Computed values

With r2SCAN, we obtain for orthorhombic SmBi$_{2}$ (Cmcm, #63) an E$_{form}$ of -0.71 eV atom⁻¹.
Calculations on tetragonal PrOs$_{4}$B$_{4}$ (P4$_{2}$/n, #86) with PBE yield an E$_{form}$ of -0.36 eV atom⁻¹.
With r2SCAN, we obtain for 4H-ZnS (P63mc) an E$_{form}$ of -0.98 eV atom⁻¹. When ZnS (zincblende, F-43m) is measured, the formation enthalpy is -206 kJ/mol (298.15 K).
Calculations on cubic Hg$_{3}$Se$_{2}$Br$_{2}$ (I2$_{1}$3, #199) with r2SCAN+rVV10 yield an E$_{form}$ of -0.44 eV atom⁻¹.
With r2SCAN, we obtain for Rb2AgTaS4 (Fddd) an E$_{form}$ of -1.23 eV atom⁻¹.
Calculations on orthorhombic Ta$_{3}$CoB$_{6}$ (Pmmn, #59) with PBE yield an E$_{form}$ of -0.66 eV atom⁻¹.
With r2SCAN+U, we obtain for triclinic MgFeMo$_{2}$O$_{8}$ (P1, #1) an E$_{form}$ of -2.10 eV atom⁻¹.
With r2SCAN, we obtain for rhombohedral HfTaN$_{3}$ (R3c, #161) an E$_{form}$ of -1.51 eV atom⁻¹.
Calculations on CsYMgF6 (Imma) with r2SCAN yield an E$_{form}$ of -3.91 eV atom⁻¹.
Calculations on rhombohedral Ba$_{4}$Cd$_{3}$O$_{4}$S$_{3}$ (R3m, #160) with r2SCAN yield an E$_{form}$ of -2.01 eV atom⁻¹.
Calculations on fluorite-type CoSi$_{2}$ with PBE yield an E$_{form}$ of -0.47 eV atom⁻¹. In experiments on it, the formation enthalpy is -24.6 kcal/mol (298 K).
With r2SCAN+rVV10, we obtain for hexagonal K$_{3}$Bi (P6$_{3}$/m, #176) an E$_{form}$ of -0.45 eV atom⁻¹. Experiment gives K3Bi (P63/mmc) a formation enthalpy of -226.4 kJ/mol.